Formula; Space group; Functional; Bulk modulus B [GPa]
MgGeSn2O6; R3; MACE-MPA-0 (machine-learned potential); 126